First-principles data

When BiSnIn (#194) is calculated with r²SCAN+rVV10, the formation energy is 0.1 eV per atom.
When Hf₂Ge₃ (#59) is calculated with r²SCAN+rVV10, the formation energy is -0.6 eV per atom.
When Sb3Se4 (C2/m) is calculated with r²SCAN+rVV10, the formation energy is -0.2 eV per atom.
We ran DFT-r2SCAN on Hg2As3P (Cm) and found that its formation energy is 0.0 eV per atom.
When BaZnO₄ (#22) is calculated with DFT-HSE06, the formation energy is -1.2 eV per atom.
When V₅SiC₂ (#140) is calculated with DFT-r2SCAN, the formation energy is -0.6 eV per atom.
When ZrSn3O8 (Pmmm) is calculated with DFT-r2SCAN, the formation energy is -2.3 eV per atom.
When GaAlSe3 (Pnma) is calculated with r²SCAN+rVV10, the formation energy is -0.8 eV per atom.